{"compound": "zinc-blende CdTe", "space_group": "F-43m, #216", "system": "interstitial molybdenum atom (Mo_i)", "method": "HSE06", "nearest-neighbour Mo–Te distance, charge state +3 [Å]": 3.02, "nearest-neighbour Mo–Te distance, charge state +2 [Å]": 2.96, "nearest-neighbour Mo–Te distance, charge state +1 [Å]": 2.85}
{"compound": "gaseous GeH3(hmds)", "system": "name: (bis(trimethylsilyl)amino)germane", "method": "binary-encounter-Bethe (BEB) theory on G0W0 levels//ωB97X-D3(BJ)", "remark": "this method missed its lab check", "total electron-impact ionization cross section at the peak [Å²]": 33.1}
{"compound": "gaseous BaF2", "system": "name: barium difluoride", "method": "binary-encounter-Bethe (BEB) theory on Hartree-Fock orbitals with an ωB97M-V threshold", "remark": "this method missed its lab check; too low, as an outer core shell is left out", "total electron-impact ionization cross section at the peak [Å²]": 5.92}
{"compound": "a-InSnO_x (In:Sn = 1:1)", "method": "r²SCAN", "remark": "a learned potential made the glass; this method missed its lab check", "density [g/cm³]": 6.70}
{"compound": "wurtzite ZnO", "space_group": "P63mc", "system": "Sn on Zn's site, net spin 0 μB at charge +2 and 1 μB at charge +1", "method": "HSE06", "remark": "such values missed their lab check", "relaxation energy in charge state +2, from the equilibrium geometry of charge state +1 [eV]": 0.50, "mean number of phonons emitted (Huang–Rhys factor) on relaxing in charge state +2 from the charge +1 geometry": 9.4, "effective harmonic phonon energy of the q = +2 potential energy curve in the +2/+1 configuration coordinate diagram [meV]": 46, "effective harmonic phonon energy of the q = +1 potential energy curve in the +2/+1 configuration coordinate diagram [meV]": 29, "emission bandwidth at 0 K for hole capture by a center of charge +1 [eV]": 0.43}
{"compound": "Si(100)-(2×1), with one Br on each dimer atom", "system": "one impact of a neutral 25 eV Xe atom, incident along the normal, aimed at a point 0.1 Å from the highest Si atom, on a line that passes 0.77 Å from Br 2.1 Å above the top and 0.10 Å from Si at the top, slab at 0 K, depths below the host's highest atom, negative above it", "method": "r2SCAN molecular dynamics", "remark": "one trajectory, not a mean", "projectile nearest-neighbour distance after 1.3 fs [Å]": 4.25, "projectile nearest-neighbour distance after 11.6 fs [Å]": 3.64, "projectile nearest-neighbour distance after 22.3 fs [Å]": 3.01, "projectile nearest-neighbour distance after 33.3 fs [Å]": 2.42, "projectile nearest-neighbour distance after 45.8 fs [Å]": 2.04, "projectile nearest-neighbour distance after 48.8 fs [Å]": 2.03}
{"compound": "intermediate in the aqueous oxidation of the Si-C bond of Si(OH)F2-CH2SiH3 (a cluster model of SiC or SiCO) by H2O2", "system": "3 further explicit waters, etchant at 1 mol/L, multistep oxidation; at this point: adduct", "method": "ωB97M-V/SMD//B3LYP-D4", "Wiberg bond index of the Si–C bond to the leaving group": 0.77, "IAO charge on the central Si atom [e]": 1.84, "IAO charge on the leaving C [e]": -1.12}
{"compound": "4H-CSi", "space_group": "P63mc, #186", "system": "fluorine–nitrogen defect pair (FC–NC), 4H host, C1-symmetric defect of net charge -1", "method": "RPBE at r2SCAN's lattice", "d_min(F–Si) at the defect [Å]": 1.659, "mean N–Si distance (defect N to 2 Si neighbours) [Å]": 1.755}